According to LDA, Au<sub>Ni</sub> in HfPtNi<sub>4</sub> (F-43m, cubic) (1 in 16) has a density of states within about 0.4 eV of the Fermi energy of 1.102 states/eV per atom.
At the vdW-DF level, Nb substituting for V in VMoPtNi (Pmmm) (1 in 8) shows a density of states within about 0.4 eV of the Fermi energy of 0.891 states/eV per atom.
According to HSE06, neutral Co<sub>Al</sub> in κ-Co<sub>3</sub>AlC (Pm-3m, cubic) (35-atom cell) has a density of states within about 0.4 eV of the Fermi energy of 0.157 states/eV per atom, a spin polarization near the Fermi level of 13.27 %, a M<sub>tot</sub> per cell of 30.4 μB and a largest on-site spin moment of 2.408 μB.
At the BLYP level, Zr2GaSe4 (P2/m) shows a density of states within about 0.4 eV of the Fermi energy of 0.354 states/eV per atom.
According to LDA, Sn<sub>3</sub>Pb<sub>5</sub>S<sub>2</sub>Se<sub>4</sub>Te<sub>2</sub> (I4/mmm, tetragonal) has a density of states within about 0.4 eV of the Fermi energy of 0.092 states/eV per atom.
According to r2SCAN+SOC, neutral V<sub>Y</sub> (site 5 of 5) in LaY<sub>14</sub>Zr (P4/mmm, tetragonal) (32-atom cell) has a density of states within about 0.4 eV of the Fermi energy of 1.549 states/eV per atom.
At the MS1 level, Nb<sub>Hf</sub> (next to 3 S and 3 Se) in Hf<sub>4</sub>S<sub>4</sub>SeTe<sub>3</sub> (P3m1, trigonal) (1 in 12) shows a density of states within about 0.4 eV of the Fermi energy of 0.342 states/eV per atom.
According to r2SCAN, Mg6LaIn2 (P4/mmm) has a density of states within about 0.4 eV of the Fermi energy of 0.366 states/eV per atom.
According to r2SCAN, Ga<sub>Sn</sub> in Heusler NbNi<sub>2</sub>Sn (1 in 8) (remark: doubtful) has a density of states within about 0.4 eV of the Fermi energy of 0.516 states/eV per atom.
According to r2SCAN+SOC, TaW<sub>2</sub>MoS<sub>8</sub> (P1, triclinic) has a density of states within about 0.4 eV of the Fermi energy of 0.226 states/eV per atom.
At the r2SCAN level, SrCa<sub>3</sub>Pt (Pm-3m, cubic) shows a density of states within about 0.4 eV of the Fermi energy of 0.652 states/eV per atom.
At the r2SCAN level, Fe<sub>Rh</sub> in V<sub>6</sub>RhPt (Pm-3, cubic) (1 in 4) shows a density of states within about 0.4 eV of the Fermi energy of 1.006 states/eV per atom.
According to LDA, Y<sub>3</sub>PtAg<sub>2</sub> (P4/mmm, tetragonal) has a density of states within about 0.4 eV of the Fermi energy of 0.738 states/eV per atom.
According to TASK, Sc3Rh4Zn (R-3m) (remark: doubtful: the k-mesh, or the interpolation on it, may be too coarse) has a density of states within about 0.4 eV of the Fermi energy of 0.279 states/eV per atom.
According to r2SCAN, a neutral C-on-Si antisite (next to 1 C) in SnSi4C2Ge3 (Cm) (30-atom cell) has a density of states within about 0.4 eV of the Fermi energy of 0.137 states/eV per atom.
According to HSE06, Sc<sub>5</sub>Si<sub>3</sub> (P6<sub>3</sub>/mcm, hexagonal) has a density of states within about 0.4 eV of the Fermi energy of 0.433 states/eV per atom.
At the r2SCAN-L level, neutral V<sub>Pt</sub> (site 3 of 4) in Hf<sub>2</sub>Pt<sub>9</sub>Pd (P4/mmm, tetragonal) (24-atom cell) (remark: doubtful) shows a density of states within about 0.4 eV of the Fermi energy of 0.784 states/eV per atom.
According to optPBE-vdW, neutral V<sub>Pd</sub> (next to 10 Pd and 2 Y) in YPd<sub>7</sub> (Fm-3m, cubic) (32-atom cell) has a density of states within about 0.4 eV of the Fermi energy of 1.046 states/eV per atom.
According to HSE06, Zn<sub>Ga</sub> (site 2 of 3) in Y<sub>2</sub>IrPd<sub>3</sub>Ga<sub>4</sub> (P-4m2, tetragonal) (1 in 12) has a density of states within about 0.4 eV of the Fermi energy of 0.436 states/eV per atom.
At the vdW-DF3-opt1 level, V3C2 (Cmcm) shows a density of states within about 0.4 eV of the Fermi energy of 0.509 states/eV per atom.
At the MS-B86bl level, neutral V<sub>Ir</sub> in IrCo<sub>2</sub>Ni (I-4m2, tetragonal) (32-atom cell) shows a density of states within about 0.4 eV of the Fermi energy of 0.968 states/eV per atom, a spin polarization near the Fermi level of -24.55 %, a M<sub>tot</sub> per cell of 40.73 μB and a largest on-site spin moment of 2.063 μB.
According to MS-PBEl, Mn6GeGa (Amm2) has a density of states within about 0.4 eV of the Fermi energy of 0.680 states/eV per atom, a spin polarization near the Fermi level of 9.25 % and a largest on-site spin moment of 2.421 μB.
According to r2SCAN+D3(BJ), neutral Mo<sub>Nb</sub> (site 2 of 2) in TaNb<sub>2</sub>MoS<sub>8</sub> (Pmm2, orthorhombic) (24-atom cell) has a density of states within about 0.4 eV of the Fermi energy of 0.511 states/eV per atom.
At the r2SCAN level, As<sub>4</sub>Se<sub>3</sub>O<sub>4</sub> (Amm2, orthorhombic) shows a density of states within about 0.4 eV of the Fermi energy of 0.075 states/eV per atom.